Within PET-OMAD-S (machine-learned potential), MgGeO3 ilmenite (uniaxial ε_[0001] = +1%, ε_⊥ = 0) is found to have a strain energy per atom of 0.834 meV per atom and a uniaxial stress (+ tensile, − compressive) of 2.715 GPa.

CdPb4S4Te [I4/m, no. 87] (+0.5% uniaxial strain parallel to [100]) was studied in DFT (PBEsol), where its strain energy per atom equals 0.129 meV per atom and its uniaxial stress (+ tensile, − compressive) equals 0.370 GPa.

A two-dimensional (2D) nanosheet of Pt3S2Te2Se2 (under an in-plane biaxial strain of -1%) was studied in PET-OMAD-S+D3(BJ) (machine-learned potential), where its strain energy per atom equals 1.671 meV per atom and its avg. in-plane σ_2D (tension > 0) equals -0.701 N/m.

Within PET-MAD-S 1.6 (machine-learned potential), SnCd2Se3S [Cm, no. 8] (+2.4% uniaxial strain parallel to [001]) is found to have a strain energy per atom of 2.003 meV per atom and a uniaxial stress (+ tensile, − compressive) of 0.930 GPa.

Within DFT (r2SCAN), ZnPd2Pt5 [I4/mmm, no. 139] (+2.4% equibiaxial strain in (100), other strain components zero) (remark: doubtful) is found to have a strain energy per atom of 24.27 meV per atom.

Within EAM (force field), Au3FeTi4 [P4/mmm, no. 123] (+1.5% equibiaxial strain in (110), other strain components zero) is found to have a strain energy per atom of 5.870 meV per atom and an average in-plane stress (tensile positive) of 3.556 GPa.

Sn3Sc3Si2 [P-62m, no. 189] (sheared by +5.4% between the [1-100] and [11-20] axes) was studied in PET-OMat-S (machine-learned potential), where its strain energy per atom equals 4.683 meV per atom and its shear stress σ_s equals 1.265 GPa.

GaBP2 [P3m1, no. 156] (-1.6% isotropic strain within the (11-20) plane) was studied in PET-MAD-S 1.6 (machine-learned potential), where its strain energy per atom equals 7.189 meV per atom and its average in-plane stress (tensile positive) equals -4.720 GPa.

Nb9AsO25 [P4/n] (+3% uniaxial strain along [110], other dimensions held) was studied in PET-MAD-S 1.6 (machine-learned potential), where its strain energy per atom equals 9.434 meV per atom and its uniaxial stress (+ tensile, − compressive) equals 7.031 GPa.

Within PBEsol+D3(BJ), Cu3Au-type Pt3Ti (-2% uniaxial strain parallel to [110]) is found to have a strain energy per atom of 7.533 meV per atom and a uniaxial stress (+ tensile, − compressive) of -8.747 GPa.

Within r2SCAN-L, Sb2InSn [P4/mmm, no. 123] (-3% isotropic strain within the (001) plane) (remark: doubtful) is found to have a strain energy per atom of 26.93 meV per atom.

Within MACE-MPA-0+D3(BJ) (machine-learned potential), 1T-HfSe2 [P-3m1] (-1.5% uniaxial strain along [0001]) is found to have a strain energy per atom of 0.763 meV per atom and a uniaxial stress (+ tensile, − compressive) of -0.766 GPa.